First-principles data

* Fe₈PbSbAs₂ in I4mm: rSCAN (remark: doubtful: it includes the strain energy of another functional's geometry) ΔH_mix relative to Fe₄SbAs (P4mm) and Fe₄PbAs (P4mm) -21.30 meV/atom